First-principles data

At the r²SCAN level, Ag2SnGeSi2P6 (P1) (P1 order with 57% unlike pairs) shows an energy relative to the P1 ordering with 71% unlike pairs of 1.127 meV/atom.

According to AM05, GaAlSTeSe (P1) (P1 order with 43% unlike pairs) (remark: doubtful: it includes the strain energy of another functional's geometry) has an energy relative to the P1 ordering with 71% unlike pairs of 4.351 meV/atom.